[DFT (r2SCAN)] monoclinic Fe2Al3Si3 (P21/c, no. 14), dilute point defect C(Si): enthalpy of solution at saturation = 3.09 eV, volume change of the host lattice = -9.2 Å³ per solute atom
[DFT (r2SCAN)] NiSi2 (Fm-3m), dilute Fe solute (remark: it replaces Ni): enthalpy of solution at saturation = -0.64 eV, volume change of the host lattice = -5.3 Å³ per solute atom
[DFT (r2SCAN)] VGe2 (P6222), dilute Nb solute (remark: it replaces V): enthalpy of solution at saturation = -0.12 eV, volume change of the host lattice = 6.0 Å³ per solute atom
[DFT (r2SCAN)] tetragonal RuO2 (ruthenium dioxide) (P42/mnm, no. 136), dilute solid solution of antimony (remark: it replaces Ru): enthalpy of solution at saturation = -0.18 eV, volume change of the host lattice = 4.8 Å³ per solute atom
[DFT (r2SCAN)] tetragonal SrNi2P2 (I4/mmm, no. 139), dilute solid solution of manganese (remark: it replaces Ni): enthalpy of solution at saturation = 0.29 eV, volume change of the host lattice = 2.9 Å³ per solute atom, magnetic moment of the solute atom = 2.8 Bohr magnetons
[DFT (r2SCAN)] hexagonal Sc5Si3 (P63/mcm, no. 193), dilute solid solution of copper (remark: it replaces Si): enthalpy of solution at saturation = 0.48 eV, volume change of the host lattice = 0.1 Å³ per solute atom
[DFT (r2SCAN)] B2 iron rhodium (Pm-3m, no. 221), dilute solid solution of aluminum (remark: it replaces Fe): enthalpy of solution at saturation = 0.09 eV, volume change of the host lattice = -0.6 Å³ per solute atom
[DFT (r2SCAN)] tetragonal Sr2RhO4 (distrontium rhodate) (I4/mmm, no. 139), dilute solid solution of palladium (remark: it replaces Rh): enthalpy of solution at saturation = 0.50 eV, volume change of the host lattice = 2.1 Å³ per solute atom
[DFT (r2SCAN)] low-temperature Mn4Al11, dilute solid solution of silicon (remark: it replaces Al): enthalpy of solution at saturation = 0.39 eV, volume change of the host lattice = -3.8 Å³ per solute atom
[DFT (r2SCAN)] cubic La3Ir3O11 (Pn-3, no. 201), dilute solid solution of silver (remark: it replaces La): enthalpy of solution at saturation = 1.64 eV, volume change of the host lattice = -3.6 Å³ per solute atom
[DFT (r2SCAN)] Ni4Ge3Si (P21/m), dilute As solute (remark: it replaces Si): enthalpy of solution at saturation = 0.10 eV, volume change of the host lattice = 3.6 Å³ per solute atom
[DFT (r2SCAN)] tetragonal WGe2 (tungsten digermanide) (I4/mmm, no. 139), dilute solid solution of gallium (remark: it replaces Ge): enthalpy of solution at saturation = -0.25 eV, volume change of the host lattice = -0.1 Å³ per solute atom
[DFT (r2SCAN)] ThPtGa (P-62m), dilute Au solute (remark: it replaces Ga): enthalpy of solution at saturation = -0.06 eV, volume change of the host lattice = 1.8 Å³ per solute atom
[DFT (r2SCAN)] Ce3In (Pm-3m), dilute Mn solute (remark: it replaces In): enthalpy of solution at saturation = 0.45 eV, volume change of the host lattice = -6.4 Å³ per solute atom, magnetic moment of the solute atom = -4.5 Bohr magnetons
[DFT (r2SCAN)] Mn3Al10 (P63/mmc), dilute Fe solute (remark: it replaces Mn): enthalpy of solution at saturation = 0.03 eV, volume change of the host lattice = -2.4 Å³ per solute atom, magnetic moment of the solute atom = 2.0 Bohr magnetons
[DFT (r2SCAN)] SrAg4Sb2 (R-3m), dilute Al solute (remark: it replaces Ag): enthalpy of solution at saturation = 1.08 eV, volume change of the host lattice = -1.8 Å³ per solute atom
[DFT (r2SCAN)] Ti7NbN8 (Fm-3m), dilute Cu solute (remark: it replaces Nb): enthalpy of solution at saturation = 1.22 eV, volume change of the host lattice = -2.3 Å³ per solute atom
[DFT (r2SCAN)] ε-Cu3Sn (Pmmn, no. 59), dilute solid solution of ruthenium (remark: it replaces Cu): enthalpy of solution at saturation = 0.92 eV, volume change of the host lattice = 1.7 Å³ per solute atom
[DFT (r2SCAN)] orthorhombic FePd2Se2 (Ibam, no. 72), dilute solid solution of aluminum (remark: it replaces Se): enthalpy of solution at saturation = 1.15 eV, volume change of the host lattice = -1.2 Å³ per solute atom
[DFT (r2SCAN)] cubic W7Mo (Im-3m, no. 229), dilute solid solution of manganese (remark: it replaces W): enthalpy of solution at saturation = 0.51 eV, volume change of the host lattice = -2.2 Å³ per solute atom, magnetic moment of the solute atom = 3.3 Bohr magnetons
[DFT (r2SCAN)] Sc2RuAl3 (P63/mmc), dilute Ge solute (remark: it replaces Al): enthalpy of solution at saturation = 0.59 eV, volume change of the host lattice = -2.1 Å³ per solute atom
[DFT (r2SCAN)] delta-TaN (Fm-3m), dilute Co solute (remark: it replaces Ta): enthalpy of solution at saturation = 0.19 eV, volume change of the host lattice = -3.1 Å³ per solute atom, magnetic moment of the solute atom = 1.9 Bohr magnetons
[DFT (r2SCAN)] orthorhombic Zr3AlN (Cmcm, no. 63), dilute solid solution of silicon (remark: it replaces Al): enthalpy of solution at saturation = 0.15 eV, volume change of the host lattice = -4.2 Å³ per solute atom
[DFT (r2SCAN)] orthorhombic Sc2Te (Pnma, no. 62), dilute solid solution of tungsten (remark: it replaces Te): enthalpy of solution at saturation = 0.78 eV, volume change of the host lattice = 2.4 Å³ per solute atom
[DFT (r2SCAN)] cubic HfRh (Pm-3m, no. 221), dilute solid solution of aluminum (remark: it replaces Hf): enthalpy of solution at saturation = 0.49 eV, volume change of the host lattice = -6.9 Å³ per solute atom
[DFT (r2SCAN)] monoclinic CoNi3Si4 (P21/m, no. 11), dilute solid solution of antimony (remark: it replaces Si): enthalpy of solution at saturation = 1.22 eV, volume change of the host lattice = 9.5 Å³ per solute atom
[DFT (r2SCAN)] tetragonal yttrium disilicide, dilute solid solution of arsenic (remark: it replaces Si): enthalpy of solution at saturation = 1.77 eV, volume change of the host lattice = 6.3 Å³ per solute atom, binding energy E_b of the most strongly bound adjacent solute–vacancy pair = 0.67 eV
[DFT (r2SCAN)] tetragonal BaIn4 (I4/mmm, no. 139), dilute solid solution of yttrium (remark: it replaces Ba): enthalpy of solution at saturation = 0.96 eV, volume change of the host lattice = -7.1 Å³ per solute atom
[DFT (r2SCAN)] trigonal Cr2N (dichromium nitride) (P-31m, no. 162), dilute solid solution of antimony (remark: it replaces Cr): enthalpy of solution at saturation = 4.30 eV, volume change of the host lattice = 11.9 Å³ per solute atom
[DFT (r2SCAN)] LaIrSi (P213), dilute B solute on Si's site: enthalpy of solution at saturation = 0.39 eV, volume change of the host lattice = -11.3 Å³ per solute atom
[DFT (r2SCAN)] B2 CoAl (Pm-3m), dilute Mn solute (remark: it replaces Al): enthalpy of solution at saturation = 0.39 eV, volume change of the host lattice = 0.9 Å³ per solute atom, magnetic moment of the solute atom = 3.4 Bohr magnetons
[DFT (r2SCAN)] rhombohedral Sc8C4N (R-3m, no. 166), dilute solid solution of silicon (remark: it replaces N): enthalpy of solution at saturation = 1.53 eV, volume change of the host lattice = 22.8 Å³ per solute atom